Calculated properties

At the DFT-HSE06 level, CoSbTe in P213 shows a calculated direct band gap of 0.91 eV, a calculated band gap with SOC of 0.82 eV and a calculated direct band gap with SOC of 0.88 eV.
According to DFT-HSE06, RbLiBr2 in Cmcm has a calculated direct band gap of 5.57 eV and a calculated band gap with SOC of 5.48 eV.
According to DFT-HSE06, Cs₃Y₂(NH₂)₉ in #167 has a calculated direct band gap of 4.15 eV and a calculated band gap with SOC of 4.15 eV.
At the r2SCAN+U level, RbPuV₂O₈ in #12 shows a calculated direct band gap of 1.52 eV and a calculated band gap with SOC of 1.50 eV.
According to DFT-HSE06, PbCd(SeO₃)₂ in #148 has a calculated direct band gap of 4.32 eV, a calculated band gap with SOC of 3.86 eV and a calculated direct band gap with SOC of 3.86 eV.
According to DFT-HSE06, LaZn₃As₃ in #40 has a calculated direct band gap of 1.41 eV and a calculated band gap with SOC of 0.65 eV.
According to DFT-HSE06, PaHI₆ in #12 has a calculated direct band gap of 2.29 eV, a calculated band gap with SOC of 2.04 eV and a calculated direct band gap with SOC of 2.08 eV.
At the DFT-HSE06 level, ordered Hf₀.₂₅Zr₀.₇₅Se₂ in #166 shows a calculated direct band gap of 0.89 eV, a calculated band gap with SOC of 0.70 eV and a calculated direct band gap with SOC of 0.70 eV.
At the DFT-HSE06 level, GaRhMoO6 in P42nm shows a calculated direct band gap of 1.51 eV and a calculated band gap with SOC of 1.48 eV.
According to DFT-HSE06, TlMnPdCl6 in P1 has a calculated direct band gap of 1.67 eV.
At the DFT-HSE06 level, AgCuCd₂F₈ in #2 shows a calculated direct band gap of 3.36 eV.
At the r2SCAN+rVV10 level, C7H7BrOS in P212121 shows a calculated direct band gap of 3.73 eV.
At the DFT-HSE06 level, PbPtNpO₆ in #163 shows a calculated direct band gap of 2.84 eV.
According to r2SCAN+rVV10, NaTlPu2Cl8 in P2/m has a calculated direct band gap of 1.09 eV and a calculated band gap with SOC of 0.91 eV.
According to r2SCAN+rVV10, Cs3SrSn2Br9 in P-3m1 has a calculated direct band gap of 2.23 eV and a calculated band gap with SOC of 2.07 eV.
According to DFT-HSE06, Na4BaO3 in Cc has a calculated direct band gap of 3.03 eV and a calculated band gap with SOC of 2.99 eV.